| Compound | Case | Functional | Remark | IR intensity per cell from the dynamic dipole normal to the surface [km/mol] |
|---|---|---|---|---|
| H/Ge(100)-(2×1) at 1 ML coverage (one H on each dimerized Ge) | band of the antisymmetric C-H stretch of CH3 bonded to N (one mode per cell) at the reacting site after the step Ge-H* + Hf(NEtMe)4 → Ge-NEtMe* + HfH(NEtMe)3, 1.3 nm² cell | rev-vdW-DF2 | not checked against measurements; the product may have lower forms | 2.2 |
| clean Ru(0001) | band of the rock of CH3 bonded to C (mixed with the Ru-O stretch of O bonded to C and Ru; skeletal bend at C bonded to two C, O and Ru; the lower in wavenumber of 2 such; one mode per cell) at the reacting site after the step Cu(acac)2 → Cu(acac)* + acac*, 1.0 nm² cell | r2SCAN+rVV10 | not checked against measurements; the product may have lower forms | 0.9 |